DFT results

According to r2SCAN meta-GGA, orthorhombic MoB has an rms displacement of Mo along the a axis at 298 K of 0.047 Å, a root-mean-square displacement of molybdenum atoms along b at 298 K of 0.046 Å, an rms thermal displacement of Mo atoms parallel to c at 298 K of 0.048 Å, an rms displacement of B along the a axis at 298 K of 0.061 Å, a root-mean-square displacement of boron atoms along b at 298 K of 0.068 Å and an rms thermal displacement of B atoms parallel to c at 298 K of 0.059 Å.